DFT results

AlAu5Mg [P4/mmm] / DFT (PBEsol) / lowest q = 0 optical phonon frequency ν_opt (minus sign if imaginary): 60.25 cm^-1 / ab-plane electron-phonon resistivity at 300 K: 8.417 μΩ-cm / c-axis resistivity due to electron-phonon scattering at 300 K: 7.433 μΩ-cm / EPC constant λ: 0.380 / electron mean free path (EMFP) at 300 K: 12.92 nm
BaCdF6Sr [Imm2] / r2SCAN meta-GGA / static dielectric constant: 8.7
Ca4TeSeF4 [Cmmm], +2% biaxial strain in the (001) plane / DFT (PBEsol) / lowest q = 0 optical phonon frequency ν_opt (minus sign if imaginary): 59.21 cm^-1
NiPd7 [Fm-3m] / DFT (PBEsol) / incompressibility: 203 GPa